DFT results

LAK gives trigonal LaLi$_{3}$Sb$_{2}$ (P$\bar{3}$m1) a calculated smallest direct gap of 1.073 eV. HSE06 hybrid DFT predicts that tetragonal Al$_{2}$MgTe$_{4}$ (P4/nbm) has a calculated smallest direct gap of 0.620 eV.